As1 Ga1, complex of a Ga-on-As antisite defect and As-site S, charge +1, spin 1, about Cs symmetry, nucleus: As with 4 Ga at 2.45 to 2.47 Å, 4.01 Å from the atom with the most spin, mean of 2 alike / DFT-HSE06 (remark: the ground state is unsure) / ⁷⁵As nuclear quadrupole coupling constant: 18.9 MHz / electric field gradient asymmetry parameter: 0.75 / local spin population from Voronoi analysis: 0.063 electrons / s-projected spin magnetization within the atom's PAW sphere: 0.002 electrons / spin-up minus spin-down p occupation in the atom's PAW sphere: 0.035 electrons / d contribution to the site's PAW-sphere spin magnetisation: 0.001 electrons